Computed values

Task: estimate the HSE06 hybrid DFT result for ScSi2NbO8 (space group #119).
Answer: calculated smallest direct gap 4.700 eV

Task: estimate the DFT (PBEsol) result for ZnTa2O6 (zinc tantalum oxide) (space group #136) (+1.5% uniaxial deformation along [001]).
Answer: calculated E_gap 2.77 eV
In the lab, unstrained ZnTa2O6 (Pbcn) shows a band gap of 4.36 eV.

Q: What does HSEsol give for TiVTaC3 (titanium vanadium tantalum carbide) (space group #44)?
A: The D(E) averaged from about 0.2 eV below to about 0.2 eV above E_F is 0.282 states/eV per atom.

Q: What does MVS give for ordered Ba0.25Sr0.75SnO3 (space group #123)?
A: The electron effective mass m* is 0.24 m_0.